Computed values

When Rh thermal ALD process RhH(PF3)4/O3/H2 on Rh(111) (doses: 10 Pa for 2 s then 100 Pa for 10 s then 100 Pa for 10 s, with 5 s purges) is calculated with a mean-field microkinetic model on rev-vdW-DF2 (worse than guessing on published processes) (remark: this model missed its lab check; unlimited, CVD-like growth from an endless supply of gas; not yet steady), the net Rh GPC at 100 °C is 0.92 atoms/nm².

When thermal ALD of RhSi on Si-terminated MnP-type RhSi(011) (axes b < a < c) from Rh(CH2CHCH2)(CO)2, then SiH3N(CH3)2 (doses: 10 Pa for 2 s then 100 Pa for 10 s, with 5 s purges) is calculated with a mean-field microkinetic model on rev-vdW-DF2 (worse than guessing on published processes) (remark: this model missed its lab check; growth from the precursor alone may be false; the model has no sink for the precursor's carbon, so any that stays limits growth; self-limited growth, with solid C favoured), the net Rh GPC at 200 °C is 0.60 atoms/nm² and the net Si GPC at 200 °C is 0.80 atoms/nm².